Calculated properties

[mTASK] Cs2AlH5 (P4/mmm): electron band mass = 0.81 m_e
[SOGGA11] SrMgZn2Ga (Imm2): ΔHf = -0.32 eV atom⁻¹
[WC] CsRbMg2As2 (P4mm), with the lattice vectors of CsRbMg2P2: calculated energy band gap = 1.23 eV
[DFT-LDA] Na4AuBr2Cl (P2/m): ΔHf = -1.50 eV atom⁻¹
[revM11] Na2CaHfTe4 (P2/m), at 6 GPa: calculated lowest direct bandgap = 4.910 eV
[r²SCAN+D4] Rb4SeTe (R-3m), (11-20) biaxial strain, ε = -3.6% (remark: without LO-TO splitting): maximum zone-center phonon frequency (no LO-TO splitting) = 118 cm-1
[DFT (PBEsol)] Ta5Mo3 (Im-3m): bulk elastic modulus = 232 GPa
[DFT-LDA] zinc gallium telluride (P-42m): calculated lowest direct bandgap = 0.531 eV; vs measured: ZnGa2Te4 (defect chalcopyrite, I-4): band gap 1.35 eV (298 K)
[DFT (PBEsol)] Mg4Mn3RuAl4 (Immm): net magnetic moment μ = 0.55 μ_B/atom
[r2SCAN meta-GGA] In3Ga3N4Sb2 (P3m1) (remark: without LO-TO splitting): maximum zone-center phonon frequency (no LO-TO splitting) = 681 cm-1
[DFT-LDA] Ga3B2As5 (Imm2): ΔHf = -0.11 eV atom⁻¹
[DFT (PBEsol)] AgHfZn4 (P6/mmm): density of states within about 0.2 eV of the Fermi energy = 0.389 states/eV per atom, VRH shear modulus G = 50.41 GPa, Hill-averaged Young's modulus = 131.4 GPa, C11 = 210.2 GPa, C12 = 75.75 GPa, C13 = 64.18 GPa